Calculated properties

Crystal  Functional  Electron density of states mass [m_e]  Effective density of conduction states at 300 K [per cm³]  Distance to the next conduction band of its spin [eV]  Hole mass [m_e]  Hole density of states mass [m_e]  Effective density of valence states at 300 K [per cm³]
Rh2O3(II)-type chromia  r²SCAN+U  8.5  6.2e+20  0.00  10  14  1.3e+21